## reaction Co(CO)2(NO)(N2)(g) + e⁻ → Co(CO)2(NO)⁻(g) + N2(g)
B2GP-PLYP-D3(BJ)//ωB97X-D3(BJ) results
remark: not checked against measurements
thermodynamic energy threshold E_thr at 0 K: -0.99 eV

## Pca2₁ HfO2 with 12.5% La on cation sites, compensated by vacancies on 3.12% of O sites, (001) film, εxx = εyy = 0%, single SQS cell (Hf28La4O62)
r²SCAN results
remark: not checked against measurements
calculated energy band gap (counting any defect levels): 4.4 eV